According to r2SCAN on HSE06 geometries, the point defect Ag_Hf in monoclinic HfO2 (charge 0, spin 1/2, about C1 symmetry, nucleus: Ag with 4 O at 1.94 to 2.01 Å, part of the defect, 3.0 Å from the atom with the most spin) has a Voronoi spin population of the atom of 0.006 electrons.

According to r2SCAN on HSE06 geometries, the (Ga_Si + F_C) complex in 4H-SiC (4H polytype, charge +1, spin 1/2, on the hexagonal site of Si and the quasi-cubic site of C, about C1 symmetry, nucleus: Si with 4 C at 1.88 to 1.89 Å, 2.91 Å from the atom with the most spin) (remark: this charge is never the stable one) has a Voronoi spin population of the atom of 0.021 electrons.